Compound	Symmetry	Case	lab value	Functional	Calculated band gap [eV]
Si2N2O	Cmc21	-3% biaxial strain in the (010) plane	-	r²SCAN	6.08
monoclinic YNbO4 (yttrium niobate)	P21/c	-1.2% (001) biaxial strain	unstrained YNbO4 (C2/c): optical gap = 4.1 eV (absorbance spectrum)	r²SCAN	2.55